Simulation summary

* NbSiAs, (100) slab, ≈10 Å thick, As → Sn substitution at the outermost As sites: PBEsol mean distance to the closest neighbouring atom 2.581 angstrom, out-of-plane distance between the outermost atoms 9.110 angstrom, distance from a substituted site to the nearest host atom in the film 2.867 angstrom
* Sc2InN3, (001) film, about 10 Å thick ({110} on the underlying cubic axes), with Y for the outermost Sc: PBEsol mean distance to the closest neighbouring atom 2.207 angstrom, out-of-plane distance between the outermost atoms 8.160 angstrom, distance from a substituted site to the nearest host atom in the film 2.245 angstrom
* rock-salt ZrC (Fm-3m), (110) surface, 8.3 Å film: PBE mean distance to the closest neighbouring atom 2.270 angstrom, height difference between the highest and lowest nuclei in the film 6.509 angstrom, shortest interatomic contact 2.213 angstrom
* MoC, (10-10) slab, ≈8 Å thick, C → As substitution at the outermost C sites: PBEsol mean distance to the closest neighbouring atom 2.191 angstrom, out-of-plane distance between the outermost atoms 8.137 angstrom, distance from a substituted site to the nearest host atom in the film 2.649 angstrom